Relaxed structures from a DFT study of SiH2Br2 adsorbed on Mo/Si-terminated tetragonal MoSi2(110)

They can include metastable forms and reference structures, such as a clean host or a free molecule. Learned potentials proposed many of the starting structures, and made any amorphous part.

A slab (Br2H2Mo28Si57), relaxed in rev-vdW-DF2 with the first 42 atoms held:
89
Lattice="12.0174 0 0 -6.0044 10.4182 0 0 0 22.5" pbc="T T F"
Si 10.746 0.245 6
Mo 8.155 0.744 6
Si 5.564 1.243 6
Si 3.021 1.733 6
Mo 0.43 2.232 6
Si 9.857 2.732 6
Si 7.314 3.222 6
Mo 4.723 3.721 6
Si 2.132 4.22 6
Si -0.411 4.71 6
Mo -3.002 5.209 6
Si 6.424 5.708 6
Si 3.881 6.198 6
Mo 1.29 6.697 6
Si -1.301 7.197 6
Si -3.844 7.686 6
Mo 5.583 8.186 6
Si 2.992 8.685 6
Si 0.449 9.175 6
Mo -2.142 9.674 6
Si -4.733 10.173 6
Mo 0 0 8.274
Si 9.426 0.499 8.274
Si 6.884 0.989 8.274
Mo 4.293 1.488 8.274
Si 1.702 1.988 8.274
Si -0.841 2.477 8.274
Mo 8.585 2.977 8.274
Si 5.994 3.476 8.274
Si 3.451 3.966 8.274
Mo 0.86 4.465 8.274
Si -1.731 4.964 8.274
Si 7.744 5.454 8.274
Mo 5.153 5.953 8.274
Si 2.562 6.452 8.274
Si 0.019 6.942 8.274
Mo -2.572 7.441 8.274
Si 6.854 7.941 8.274
Si 4.312 8.431 8.274
Mo 1.721 8.93 8.274
Si -0.871 9.429 8.274
Si -3.413 9.919 8.274
Mo 8.159 0.747 10.507
Mo 0.432 2.247 10.533
Si 7.336 3.218 10.543
Mo 4.737 3.731 10.512
Si 2.1 4.234 10.52
Mo 9.012 5.211 10.525
Mo 1.278 6.695 10.514
Mo -2.139 9.689 10.527
Si 10.751 0.24 10.572
Si 5.573 1.24 10.576
Si 3.017 1.723 10.572
Si 9.87 2.726 10.569
Si -0.43 4.717 10.582
Si 6.43 5.698 10.57
Si 3.87 6.199 10.55
Si -1.303 7.203 10.569
Si -3.845 7.688 10.571
Mo 5.577 8.154 10.553
Si 2.993 8.688 10.571
Si 0.445 9.182 10.563
Si -4.735 10.165 10.575
Si 3.376 3.904 12.614
Mo 8.609 2.974 12.708
Mo -2.58 7.447 12.716
Mo 1.715 8.938 12.712
Mo 6.007 10.387 12.725
Si 9.406 0.507 12.831
Si 6.937 0.985 12.814
Mo 4.312 1.529 12.767
Si 1.638 1.929 12.84
Si 6.083 3.459 12.753
Mo 0.908 4.481 12.762
Si 2.539 6.518 12.784
Si 0.035 6.967 12.828
Si -0.902 9.414 12.848
Si -0.782 2.476 12.874
Si -1.75 4.965 12.853
Si 7.804 5.441 12.868
Mo 5.082 5.841 12.866
Si 6.838 7.947 12.853
Si 4.32 8.451 12.87
Si -3.359 9.919 12.851
H 5.537 6.312 14.517
Si 4.323 4.891 14.986
Br 4.524 2.365 15.353
Br 1.798 4.691 15.363
H 4.602 5.189 16.424

A slab (Br2H2Mo28Si57), relaxed in rev-vdW-DF2 with the first 42 atoms held:
89
Lattice="12.0174 0 0 -6.0044 10.4182 0 0 0 22.5" pbc="T T F"
Si 10.746 0.245 6
Mo 8.155 0.744 6
Si 5.564 1.243 6
Si 3.021 1.733 6
Mo 0.43 2.232 6
Si 9.857 2.732 6
Si 7.314 3.222 6
Mo 4.723 3.721 6
Si 2.132 4.22 6
Si -0.411 4.71 6
Mo -3.002 5.209 6
Si 6.424 5.708 6
Si 3.881 6.198 6
Mo 1.29 6.697 6
Si -1.301 7.197 6
Si -3.844 7.686 6
Mo 5.583 8.186 6
Si 2.992 8.685 6
Si 0.449 9.175 6
Mo -2.142 9.674 6
Si -4.733 10.173 6
Mo 0 0 8.274
Si 9.426 0.499 8.274
Si 6.884 0.989 8.274
Mo 4.293 1.488 8.274
Si 1.702 1.988 8.274
Si -0.841 2.477 8.274
Mo 8.585 2.977 8.274
Si 5.994 3.476 8.274
Si 3.451 3.966 8.274
Mo 0.86 4.465 8.274
Si -1.731 4.964 8.274
Si 7.744 5.454 8.274
Mo 5.153 5.953 8.274
Si 2.562 6.452 8.274
Si 0.019 6.942 8.274
Mo -2.572 7.441 8.274
Si 6.854 7.941 8.274
Si 4.312 8.431 8.274
Mo 1.721 8.93 8.274
Si -0.871 9.429 8.274
Si -3.413 9.919 8.274
Mo 8.167 0.765 10.542
Mo 0.43 2.235 10.528
Si 7.312 3.222 10.506
Mo 4.706 3.723 10.5
Mo 9.016 5.184 10.543
Mo 1.294 6.691 10.512
Mo 5.584 8.175 10.528
Mo -2.138 9.69 10.526
Si 10.748 0.243 10.576
Si 5.563 1.237 10.569
Si 3.011 1.733 10.57
Si 9.865 2.731 10.574
Si 2.125 4.22 10.562
Si -0.413 4.711 10.577
Si 6.424 5.716 10.57
Si 3.872 6.201 10.568
Si -1.296 7.198 10.564
Si -3.838 7.695 10.566
Si 3 8.68 10.572
Si 0.454 9.167 10.569
Si -4.73 10.175 10.573
Mo -0.003 0.011 12.721
Si 5.961 3.482 12.652
Mo 0.854 4.456 12.72
Mo -2.559 7.464 12.711
Mo 1.732 8.904 12.717
Si 6.918 0.904 12.816
Mo 4.348 1.511 12.761
Si 1.704 1.987 12.841
Si -0.826 2.477 12.838
Si 3.433 3.964 12.804
Si 7.801 5.52 12.818
Mo 5.192 5.913 12.763
Si 2.553 6.433 12.834
Si 0.052 6.934 12.823
Si 6.852 7.992 12.829
Si -0.882 9.408 12.822
Si -3.38 9.926 12.846
Si 9.415 0.464 12.865
Mo 8.511 2.992 12.875
Si -1.739 5 12.87
Si 4.353 8.416 12.851
H 9.098 2.816 14.545
Si 7.304 3.24 15.007
Br 5.231 1.77 15.367
Br 5.915 5.363 15.363
H 7.701 3.16 16.447
